DFT results

[r2SCAN] SrCd2As2 in P-3m1, +0.8% uniaxial strain along [0001] (remark: without LO-TO splitting): highest optical phonon frequency at Γ = 166 cm-1